With HSE06, we obtain for ZrAlZn in I4mm (remark: without LO-TO splitting) a highest zone-center phonon frequency of 267 cm⁻¹. Calculations on Y4ZnSi3 in P4/mmm, No. 123 with rev-vdW-DF2 (remark: doubtful: it includes the strain energy of another functional's geometry) yield a formation energy of -0.50 eV per atom. With HSE06+BSE, we obtain for wolframite-type ScTaO4 (uniaxial strain ∥ [100]: +2%) a binding energy of the lowest direct exciton of 0.660 eV, an energy of the lowest bright exciton of 5.254 eV and a refractive index at 589 nm with excitons of 2.269. With r2SCAN, we obtain for SrLaAgIn in F-43m, No. 216 a volume of 30.4 Å³ per atom. With PBEsol, we obtain for FeGa in Pm-3m, No. 221 a density of states within about 0.2 eV of the Fermi level of 1.159 states/eV per atom, a mean Fermi velocity of 2.798 10⁵ m/s, a spin polarisation near the Fermi level of -72.97 % and a largest spin moment on one atom of 0.715 μB. Calculations on YAlSn in P-6m2, No. 187 (keeping the LaAlSn lattice) with PET-OMat-S (machine-learned potential) (remark: without LO-TO splitting) yield a highest zone-center phonon frequency of 291 cm⁻¹. Calculations on AgSnGaF6 in P3, No. 143 with HSE06 (remark: doubtful) yield a hole mass (harmonic mean over directions) of 5.245 m_e. Calculations on TiPdNi2Ge2 in P4mm, No. 99 with LDA yield a density of states within about 0.2 eV of the Fermi level of 1.088 states/eV per atom.